Task: estimate the r²SCAN result for Sc2TaB6 in No. 191.
Answer: ΔE_f -0.96 eV atom⁻¹

Q: What does r2SCAN+rVV10 give for C8H11N3O3S in No. 2?
A: The hole mass m_h at 16 degrees from [101] is 10 m₀, the hole mass m_h at 16 degrees from [110] is 17 m₀ and the hole mass m_h at 12 degrees from [1−1−1] is 37 m₀.

Q: What does r²SCAN give for Chevrel MgMo6S8?
A: The ΔE_f is -0.89 eV atom⁻¹.

Q: What does HSE give for Gd2Mo3O12 in C2/c?
A: The calculated direct gap E_g^dir is 4.70 eV.

Task: estimate the r²SCAN result for Zr6FeNi in No. 38.
Answer: 11 component of the elastic stiffness tensor in Voigt notation 137 GPa, 12 component of the elastic stiffness tensor in Voigt notation 84.8 GPa, 13 component of the elastic stiffness tensor in Voigt notation 91.3 GPa, 22 component of the elastic stiffness tensor in Voigt notation 159 GPa, 23 component of the elastic stiffness tensor in Voigt notation 58.3 GPa and 33 component of the elastic stiffness tensor in Voigt notation 138 GPa

Q: What does r²SCAN give for Co2VIn in No. 123?
A: The modulus of rigidity (G) is 87.8 GPa, the tensile modulus is 223 GPa, the Poisson's ratio (μ) is 0.27, the density ρ is 8.66 g/cc, the bulk modulus is 159 GPa and the A_U is 0.22.

Q: What does r²SCAN give for Sc2Mn3Fe in No. 63?
A: The magnetisation μ_0M is 0.42 T and the spin polarization at the Fermi level is -1 %.

Task: estimate the r²SCAN result for Hf3GeN2 in No. 194.
Answer: average volume of hafnium atoms by Bader partitioning 12.7 Å³, average volume of germanium atoms by Bader partitioning 21.6 Å³ and average volume of nitrogen atoms by Bader partitioning 11.9 Å³